Simulation summary

When monolayer h-BN on RuAl(110) is calculated with r2SCAN+rVV10, the work of separation without relaxation is 0.391 J/m^2, the equilibrium interlayer distance deq is 3.42 Å, the work function Φ of the contact is 4.814 eV and the shift of the vacuum level caused by the 2D overlayer is -0.754 eV.

When trigonal HfSe2(0001) covered by rock-salt KI(100) is calculated with r2SCAN+rVV10, the work of separation (WoS) is 0.20 J/m^2, the minimum atom–atom distance between film and substrate is 3.58 Å and the interface dipole (ID) is -0.08 eV.

We ran r2SCAN+rVV10 with HSE06 band edges on X1-La2SiO5(10-1) on top of cubic LaN(100) and found that its valence band offset of the film with respect to the substrate is -3.09 eV and its conduction band offset of the film with respect to the substrate is 2.51 eV.

When the Ga/Ge(111) interface is calculated with r2SCAN with HSE06 band edges, the barrier height ΦBn is 0.70 eV and the barrier height ΦBp is -0.05 eV.